Simulation summary

diamond cubic Si, $\mathrm{C_{i}}$–$\mathrm{B_{Si}}$ center, charge +1, C3v symmetry, local vibrational mode: the highest of 2, mainly a stretch of C-B
functional: PBEsol at r²SCAN's lattice
remark: the structure may be metastable in r2SCAN
harmonic vibrational frequency (64-site supercell, single k-point): 1365 1/cm

(101) surface of α-cristobalite SiO$_{2}$ with 4.9 Q³ silanols/nm², band of the C-C stretch of CH3 bonded to C (mixed with the N-C stretch of CH3 bonded to N; 2 modes per cell) at the reacting site after the step O-H* + Hf(NEtMe)4 → O-Hf(NEtMe)3* + HNEtMe, 1.6 nm² cell
functional: r²SCAN+rVV10
remark: such values missed their lab check in r2SCAN+rVV10; the product may have lower forms
intensity-weighted mean harmonic frequency: 1028 1/cm